According to r²SCAN, the (10-17) surface plane of B<sub>6</sub>O<sub>3</sub>N<sub>4</sub> in P31m has a surface energy of 2.08 J/m2. According to r²SCAN, K2Zn2ZrS5 in C2/m has a bulk modulus of 34 GPa. At the r²SCAN+rVV10 level, Mg<sub>6</sub>K<sub>3</sub>Cs<sub>4</sub>F<sub>19</sub> in I4/mmm shows a density of 4.20 g/cm³, an energy above competing phases of 19 meV/atom and a cohesive energy of 4.59 eV/atom. At the r²SCANh level, ZrMgTb<sub>2</sub>O<sub>6</sub> in P2<sub>1</sub>/c shows a volume of 12.2 Å³/atom. At the r²SCAN level, Hf<sub>2</sub>CsN<sub>3</sub> in R-3m shows a bulk modulus of 135 GPa. At the r²SCAN level, Ir<sub>2</sub>W in Pnma shows a root-mean-square Fermi velocity of 4.32 10⁵ m/s, a plasma frequency along a of 3.27 eV, a plasma frequency along b of 2.60 eV and a plasma frequency along c of 2.64 eV. At the r²SCAN level, HfCu2Si2 in Cmcm shows a bulk modulus of 142 GPa. According to r²SCAN, the (211) surface of Sr2InAlO5 in Ima2 has a surface energy of 1.28 J/m2. At the PBEsol level, the (110) surface plane of ReZnSiO<sub>2</sub>N<sub>2</sub> in Cm (remark: may be polar) shows a surface energy of 1.82 J/m2. According to r²SCAN, Au<sub>4</sub>Pd<sub>6</sub>Ni<sub>11</sub> in C2/m (remark: the magnetic order is undecided) has a net moment of 0.47 μB/atom. At the r²SCAN level, BeRu<sub>2</sub> in P-3m1 shows a bulk modulus of 238 GPa. At the r²SCAN level, the (10-11) surface plane of Sn<sub>2</sub>Zr in P6<sub>2</sub>22 shows a work function of 4.31 eV. According to r²SCAN, Mg<sub>5</sub>GdSr<sub>5</sub>NaO<sub>12</sub> in P2<sub>1</sub>/m has a volume of 13.2 Å³/atom. At the r²SCAN+rVV10 level, InSbTe<sub>4</sub> in P2/m shows a volume of 31.0 Å³/atom. At the r²SCAN level, the (100) surface plane of half-Heusler PtSmSb shows a surface energy of 1.11 J/m2. According to r²SCAN, ZrHf<sub>16</sub>Mg<sub>15</sub>N<sub>32</sub> in P-4m2 has a shear modulus of 162 GPa and a Young's modulus of 387 GPa. At the r²SCAN level, ZnAu<sub>7</sub> in I4/mmm shows a density of 17.52 g/cm³, an energy above competing phases of 8 meV/atom, a cohesive energy of 3.25 eV/atom and a states at Fermi level of 0.27 per eV per atom. According to r²SCAN, Ir5Sn4Po2 in P-3m1 has a net moment of 0.00 μB/atom. At the r²SCAN level, RuNdGe in P4/nmm shows a bulk modulus of 87 GPa. At the r²SCAN level, SnCa<sub>3</sub>O in P6<sub>3</sub>/mmc shows an energy of formation of -1.79 eV/atom. According to HSE06, CrY<sub>2</sub>O<sub>6</sub> in Pnma has a computed band gap of 3.21 eV. According to HSE06, InMgCuTe<sub>3</sub> in Cm has a computed least direct gap of 1.42 eV and a computed band gap with spin-orbit coupling of 1.23 eV. At the r²SCAN+rVV10 level, Ir<sub>3</sub>ThKSi<sub>2</sub>B in P4/nmm shows a net moment of 0.00 μB/atom. According to r²SCAN+rVV10, Be2WO4N3F2 in Cmc21 has a volume of 13.6 Å³/atom. At the r²SCAN+rVV10 level, a V<sub>N</sub> (q = 0) center in AlIn<sub>2</sub>N<sub>3</sub> in Imm2 shows a change of the net moment by a vacancy of 0.00 μB. According to r²SCAN+rVV10, the (010) surface of Ag2SiS3 in Cc has a surface energy of 0.62 J/m2. According to HSE06, Be<sub>8</sub>CuAg<sub>15</sub>Ge<sub>8</sub>O<sub>32</sub> in I-4 has a density of 6.28 g/cm³ and an energy above competing phases of 43 meV/atom. According to r²SCAN, Hf<sub>8</sub>PdGe<sub>4</sub>Te<sub>8</sub> in R-3m has a bulk modulus of 59 GPa. At the HSE06 level, Ba8NiTa16O24(PO3)(PO4)15 in R3 shows a computed band gap with spin-orbit coupling of 2.00 eV. According to HSE06, BeMgS<sub>2</sub> in I-42d has a computed least direct gap of 4.18 eV. At the r²SCAN level, ScNi2Pt9CuZn3 in Pmmm shows a volume of 14.3 Å³/atom. At the RPBE level, the (021) surface of HfGe2 in Cmcm shows an adsorption energy of H by RPBE of 0.07 eV.